Simulation summary

Within PBEsol+D3(BJ), In2SbP (P-4m2) (remark: doubtful: it includes the strain energy of another functional's geometry) is found to have a formation energy referenced to the F-43m phases of InP and InSb of 50.80 meV atom⁻¹.